Calculated properties

Task: estimate the r2SCAN result for intermetallic LaY<sub>3</sub>Co<sub>2</sub>In<sub>2</sub> (Cm).
Answer: shortest La–neighbor distance in the first coordination shell 2.492 Å and maximum first-shell La–neighbour separation r<sub>max</sub> 2.492 Å

Q: What does r2SCAN give for La<sub>6</sub>GeTe<sub>3</sub>S<sub>2</sub> (C2/m)?
A: The shortest La–neighbor distance in the first coordination shell is 2.992 Å and the maximum first-shell La–neighbour separation r<sub>max</sub> is 3.286 Å.